Simulation summary

Ti₃AlC(001)/a-HfO₂/Ti₃AlC(001) stack, Ti atom (bonded to 2 C at 2.08 to 2.09 Å, 1 O at 2.08 Å and 2 Al at 2.86 to 2.91 Å; bonded to the added O; 2.1 Å into the electrode from the electrode's other outer plane) at interstitial O (4.0 Å into the electrode from the electrode's outer plane) in a stack by r²SCAN ΔSCF (remark: atoms' shifts narrowly missed their lab check; one small model of the interface; the stack's own moments are left out) → Ti 2p core-level shift (CLS) referenced to the same atom in the defect-free cell 0.22 eV